DFT results

* KAgMnBr6 (P312, no. 149): r2SCAN+U+rVV10 electron eff. mass (ab plane) 3.2 m0
* CsRbTlBr3 (P21/m, no. 11): r2SCAN+rVV10 electron effective mass along [010] 0.66 m0, a-axis electron effective mass 12 m0
* Bi2(SO4)3 (P21/c, no. 14): r2SCAN meta-GGA electron effective mass me* at 2° to [10−1] 1.4 m0, electron effective mass along [010] 2.5 m0, electron mass in a direction 23° away from the perpendicular to the b–c plane 3.8 m0
* CsHgRuBr6 (C2, no. 5): r2SCAN+rVV10 electron effective mass along [010] 12 m0, electron effective mass me* at 2° to [101] 20 m0